Crystal; System; Functional; Remark; Result
a-InGaZnO₄ with a surface OH coverage of 6.9 per nm²; "HfCl4 adsorbed on a full inhibitor layer of aniline (bound by aniline + OH* → C6H6N* + H2O; 4.3 per nm²), in-plane cell area 1.16 nm²"; transition-state theory on HSE06-D3(BJ)//r2SCAN+rVV10; "not checked against measurements; one patch of a glass that a learned potential made; the slab has a lower form; with estimated vibrations"; "E_a(molecular desorption, 250 °C) in the Arrhenius rate law 0.56 eV; decadic logarithm of the molecular desorption rate constant in s⁻¹ at 150 °C 9.8; decadic logarithm of the molecular desorption rate constant in s⁻¹ at 250 °C 11.1; decadic logarithm of the molecular desorption rate constant in s⁻¹ at 350 °C 12.0"
amorphous SiO2 with 4.1 Si-CH3 per nm²; "surface O atom (bonded to Si, and to In of the adsorbate; 2.3 Å below the adsorbate-free surface's top heavy atom) beside reacted InMe3 (split into C2H6In (on O) and CH3 (on Si)), coverage 0.69 per nm²"; PBEsol ΔSCF on r2SCAN+rVV10 geometries; "its lab check passed, but had no case like this; one small patch, and a learned potential made the glass; other products may be lower"; "oxygen 1s ionisation energy referred to the adsorbate-free surface's vacuum level after calibration against a single measured line 535.52 eV; O 1s chemical shift referenced to the substrate's own O 1s line -1.78 eV"
hydroxylated m-HfO₂(1̄11) with singly coordinated and bridging OH at 2.3 and 2.3 per nm² respectively, after HCl adsorption of 1.5 per nm²; 1.31 nm² slab cell; r2SCAN+rVV10; -; "average Bader charge on added H atoms coordinated to 1 O 0.64 e; d(H-O), mean for added H bonded to 1 O 0.997 Å"
pristine Ru(0001); "trichloro(cyclopentadienyl)hafnium adsorbed on a full inhibitor layer of acetylacetone (enol) (bound by Hacac → C5H7O2* + ½ H2; 2.5 per nm²), less one molecule per cell,, in-plane cell area 1.57 nm²"; rev-vdW-DF2//r2SCAN+rVV10; not checked against measurements; energy change on adsorption of the intact molecule (negative if bound) -1.08 eV